DFT results

compound & theory & remark & upper-bound log₁₀[k$_∞$(100 °C)/(cm³ molec⁻¹ s⁻¹)] & upper-bound log₁₀[k$_∞$(200 °C)/(cm³ molec⁻¹ s⁻¹)] & upper-bound log₁₀[k$_∞$(300 °C)/(cm³ molec⁻¹ s⁻¹)] & upper-bound log₁₀[k$_∞$(400 °C)/(cm³ molec⁻¹ s⁻¹)] \\
\hline
protolysis CuI + HN(CH$_3$)$_2$ → Cu(N(CH$_3$)$_2$) + HI (gas phase) & collision-limit rate theory on PW6B95-D3(BJ)//ωB97X-D3(BJ) & the same calculation in ωB97M-V missed its lab check on rates; no saddle was found, and the real rate may be far lower; the pair may be trapped as a complex & -36.8 & -31.0 & -27.2 & -24.5 \\